At the r²SCAN level, Ta5W3 (P4/mmm, tetragonal) (remark: without LO-TO splitting) shows a top optical phonon of 190 cm-1.